Simulation summary

formula & theory & remark & relative energy of substitutional Mg, referenced to the most stable Mg state there [eV] & energy of substitutional Mg paired with an Mo-site vacancy, relative to the lowest-energy Mg state there [eV] & energy of the Mg interstitial/interstitialcy relative to the lowest-energy Mg configuration there [eV] \\
\hline
Mg GB diffusion in bcc Mo (along the Σ3(111)[1-10] STGB) & RPBE & the same calculation in r2SCAN missed its lab check & 0.00 & 0.93 & 0.98 \\